Computed values

1. orthorhombic copper metagermanate in Pmma, Cu 2p core level, reference: copper, in space group 225: DFT (r2SCAN) (remark: Divalent Cu's line probably comes out about 2 eV too low, so even the shift's sign may be wrong) binding energy with respect to the top of the valence band 930.86 eV, core-level shift (CLS) -1.84 eV, screening contribution to the core-level shift -1.01 eV
2. CsCrCl3 in C2/c, Cr 2p core level, reference: chromium, in space group 229: DFT (r2SCAN) binding energy with respect to the top of the valence band 572.70 eV